Calculated properties

## triclinic NaBi4CoO8 (P-1), ISPIN = 1
r²SCAN+U results
E_f: -1.34 eV atom⁻¹

## hexagonal Zr3Nb2Bi3 (P63/mcm)
DFT-r2SCAN results
E_f: -0.16 eV atom⁻¹

## rhombohedral Li3FeZrN3 (R3m)
DFT-r2SCAN results
E_f: -0.86 eV atom⁻¹

## tetragonal FeVO4 (I41md)
DFT-r2SCAN results
E_f: -2.08 eV atom⁻¹
expt.: FeVO4 (P-1): formation enthalpy -277.72 kcal/mol (298 K)

## orthorhombic HgFePt2O6 (Cmmm)
r²SCAN+U results
E_f: -0.74 eV atom⁻¹

## trigonal CuScS2 (P3m1)
r²SCAN+rVV10 results
E_f: -1.50 eV atom⁻¹

## hexagonal DyPtSi (P63/mmc)
DFT-PBE results
E_f: -1.14 eV atom⁻¹

## tetragonal NiPtS2 (P42/m)
DFT-PBE results
E_f: -0.37 eV atom⁻¹

## orthorhombic ScTiV2B6 (Amm2)
DFT-r2SCAN results
E_f: -0.91 eV atom⁻¹

## monoclinic K2C3O7 (C2)
DFT-r2SCAN results
E_f: -1.62 eV atom⁻¹

## Fe11Co3Rh2 (Pm-3m)
DFT-r2SCAN results
E_f: -0.14 eV atom⁻¹

## tetragonal CaSiB3 (I41/amd)
DFT-r2SCAN results
E_f: -0.45 eV atom⁻¹

## tetragonal Rb2TaOF5 (I4)
r²SCAN+rVV10 results
E_f: -3.32 eV atom⁻¹

## orthorhombic Y3Th3O4Te10 (Amm2)
r²SCAN+rVV10 results
E_f: -2.12 eV atom⁻¹

## cubic SrIrP (P213)
DFT-PBE results
E_f: -0.99 eV atom⁻¹

## hexagonal CsLi2Ba2MgF9 (P63/mmc)
DFT-r2SCAN results
E_f: -3.67 eV atom⁻¹